DFT results

At the r²SCAN+D3(BJ)-ATM level, Cd2 S2 Se1 Te1 Zn2 (Cm) shows an energy of mixing from Zn4SeS2Te and Cd4SeS2Te in the Cm structure of 3.273 meV/atom.